Q: What does rev-vdW-DF2 give for a layer of I adatoms on C54-TiSi2(131) with Si/Ti termination (lattice constants a < b < c) (simulation cell of 1.11 nm² in the surface plane) (remark: not checked against measurements)?
A: The mean formation energy per adsorbate (0.9 per nm², against I2(g)) is -2.08 eV, the mean formation energy per adsorbate (1.8 per nm², against I2(g)) is -2.07 eV, the mean formation energy per adsorbate (2.7 per nm², against I2(g)) is -2.07 eV, the mean formation energy per adsorbate (3.6 per nm², against I2(g)) is -2.01 eV, the mean formation energy per adsorbate (4.5 per nm², against I2(g)) is -1.98 eV and the mean formation energy per adsorbate (5.4 per nm², against I2(g)) is -1.96 eV.

Task: estimate the r2SCAN result for the Σ7 (321)[-111] symmetric tilt grain boundary in CsCl-type NiAl (remark: not checked against measurements).
Answer: work of separation 3.00 J/m²

Task: estimate the PBEsol ΔSCF on r²SCAN+rVV10 geometries result for a surface O atom (bonded to H and 2 Al, and to Zr of the adsorbate; donating 2 H bonds to O; level with the adsorbate-free surface's top heavy atom; one of 3 alike) beside intact adsorbed ZrBr4 on hydroxylated α-Al2O3(0001) slab carrying 15.3 bridging OH groups per square nanometer of surface (areal coverage of 0.73 per square nanometer) (remark: its lab check passed, but had no case like this).
Answer: core-level O 1s binding energy (from the vacuum level of the adsorbate-free surface, calibrated to one measured line) 536.04 eV and core-level O 1s binding-energy shift (relative to the substrate's own line) 1.70 eV

Q: What does RPBE//rev-vdW-DF2 give for δ-Ni2Si(100) slab (cell axes b < a < c) with Ni termination and a CN adsorbate layer (simulation cell of 1.05 nm² in the surface plane) (remark: not checked against measurements)?
A: The mean formation energy per adsorbate (1.0 per nm², against CH4(g), NH3(g) and H2(g)) is 2.44 eV, the mean formation energy per adsorbate (1.9 per nm², against CH4(g), NH3(g) and H2(g)) is 2.48 eV, the mean formation energy per adsorbate (2.9 per nm², against CH4(g), NH3(g) and H2(g)) is 2.74 eV, the mean formation energy per adsorbate (3.8 per nm², against CH4(g), NH3(g) and H2(g)) is 2.89 eV, the mean formation energy per adsorbate (4.8 per nm², against CH4(g), NH3(g) and H2(g)) is 2.96 eV and the mean formation energy per adsorbate (5.7 per nm², against CH4(g), NH3(g) and H2(g)) is 3.05 eV.